Calculated properties

Task: estimate the PBEsol on r2SCAN geometries result for Cd migration by the vacancy mechanism in TaB2 (P6/mmm) (on Ta's site, paired with a vacancy of Ta) (remark: the same calculation in r2SCAN missed its lab check; a structure wasn't relaxed in its final electronic state).
Answer: activation energy of diffusion at a fixed vacancy concentration 6.21 eV